4H-SiC (P63mc), P on Si's site next to interstitial O, 4H polytype, charge 0, spin 1/2, on the hexagonal site of Si, about Cs symmetry, nucleus: C with 1 P at 1.83 Å and 3 Si at 1.84 to 1.90 Å, 1.83 Å from the atom with the most spin by PBEsol on HSE06 geometries (remark: this charge is never the stable one) => isotropic ¹³C hyperfine coupling a 51.4 MHz, axial ¹³C hyperfine coupling b (A∥ = a + 2b) 5.07 MHz, net spin on the atom (in its Voronoi cell) 0.064 electrons